Simulation summary

r2SCAN run on Ba3Li4As4 (Immm) finished: mean Bader effective charge QB of Li = 0.86 e, mean Bader effective charge QB of Ba = 1.25 e, mean Bader effective charge QB of As = -1.81 e
r2SCAN+rVV10 run on C12H13N3S (P-1) finished: mean Bader effective charge QB of C = 0.06 e, mean Bader effective charge QB of H = 0.07 e, mean Bader effective charge QB of N = -0.55 e, mean Bader effective charge QB of S = 0.08 e
r2SCAN+rVV10 run on LaSe2F (Pm) finished: mean Bader effective charge QB of La = 2.02 e, mean Bader effective charge QB of Se = -0.61 e, mean Bader effective charge QB of F = -0.81 e
r2SCAN run on MnWV2 (F-43m) finished: mean Bader effective charge QB of V = 0.61 e, mean Bader effective charge QB of W = -0.77 e, mean Bader effective charge QB of Mn = -0.45 e
r2SCAN+rVV10 run on 1T-Gd2CCl2 (P-3m1) finished: mean Bader effective charge QB of Gd = 1.81 e, mean Bader effective charge QB of C = -2.14 e, mean Bader effective charge QB of Cl = -0.74 e
r2SCAN run on Fe8Mo3Ti (P3m1) finished: mean Bader effective charge QB of Ti = 1.40 e, mean Bader effective charge QB of Mo = 0.21 e, mean Bader effective charge QB of Fe = -0.25 e
r2SCAN run on AlScB4 (Pbam) finished: mean Bader effective charge QB of Sc = 1.64 e, mean Bader effective charge QB of Al = 2.28 e, mean Bader effective charge QB of B = -0.98 e
r2SCAN+rVV10 run on NpAg3Cl8 (R-3m) finished: mean Bader effective charge QB of Ag = 0.70 e, mean Bader effective charge QB of Np = 2.32 e, mean Bader effective charge QB of Cl = -0.55 e
r2SCAN run on ZrAs2 (Pnma) finished: mean Bader effective charge QB of Zr = 1.71 e, mean Bader effective charge QB of As = -0.86 e
r2SCAN+rVV10 run on HgCs3Cl5 (Pnma) finished: mean Bader effective charge QB of Cs = 0.87 e, mean Bader effective charge QB of Hg = 0.84 e, mean Bader effective charge QB of Cl = -0.69 e
r2SCAN run on CdNi4Lu (F-43m) finished: mean Bader effective charge QB of Lu = 1.58 e, mean Bader effective charge QB of Ni = -0.42 e, mean Bader effective charge QB of Cd = 0.08 e
r2SCAN run on In3Cu3Y2Gd (Amm2) finished: mean Bader effective charge QB of Gd = 1.43 e, mean Bader effective charge QB of Y = 1.61 e, mean Bader effective charge QB of Cu = -1.04 e, mean Bader effective charge QB of In = -0.51 e
r2SCAN run on FeLa2C2 (Pnma) finished: mean Bader effective charge QB of La = 1.35 e, mean Bader effective charge QB of Fe = 0.31 e, mean Bader effective charge QB of C = -1.51 e
r2SCAN run on RhCdF5 (C2/c) finished: mean Bader effective charge QB of Cd = 1.58 e, mean Bader effective charge QB of Rh = 1.72 e, mean Bader effective charge QB of F = -0.66 e
r2SCAN run on IrRb3O6 (P4/mnc) finished: mean Bader effective charge QB of Rb = 0.89 e, mean Bader effective charge QB of Ir = 2.70 e, mean Bader effective charge QB of O = -0.89 e
r2SCAN run on Ca6N3H2 (C2/m) finished: mean Bader effective charge QB of Ca = 1.37 e, mean Bader effective charge QB of N = -2.02 e, mean Bader effective charge QB of H = -0.83 e